Calculated properties

DFT-LDA run on CuLi6Zn [P-6m2, No. 187] finished: mean density of states in a window of roughly ±0.2 eV centred on EF = 0.381 states/eV per atom
DFT (PBEsol) run on Sc2GaAl3N6 [Cm], -1% uniaxial strain along [001] finished: cell parameter a = 11.69 angstrom, unit-cell parameter b = 3.264 angstrom, c = 7.570 angstrom, density = 3.825 g/cc, average nearest-neighbor distance = 1.920 angstrom, shortest Al–neighbor distance in the first coordination shell = 1.841 angstrom
r2SCAN meta-GGA run on Al2As5In4Sb [Cm, No. 8], +2% biaxial strain parallel to (100) finished: distance from arsenic to the furthest atom in its first coordination sphere = 2.688 angstrom, strain perpendicular to the (100) plane = -1.192 %
EAM (force field) run on W3Mo5 [Cmm2], +1.2% uniaxial strain along [100] finished: E(ε) − E(0) = 2.645 meV atom⁻¹, uniaxial stress (+ tensile, − compressive) = 4.460 GPa
MACE-MPA-0 (machine-learned potential) run on AlGeInO7Si [P1, No. 1] finished: lowest zone-centre optic mode frequency (negative when imaginary) = 109.4 cm⁻¹
PBE+U run on Ho8Gd4Co5Bi [Immm] finished: atomic volume = 25 Å^3/atom
TPSS run on C3Hf2NTi2 [R3m, No. 160], pressure: 6 GPa finished: calculated energy band gap = 0.0 eV
DFT (PBE) run on BaPbV2Se6 [P-6m2], at 6 GPa finished: cell parameter a = 6.780 angstrom, c = 5.540 angstrom, density = 6.930 g/cc, average nearest-neighbor distance = 2.646 angstrom, shortest V–neighbor distance in the first coordination shell = 2.466 angstrom, distance from vanadium to the furthest atom in its first coordination sphere = 2.485 angstrom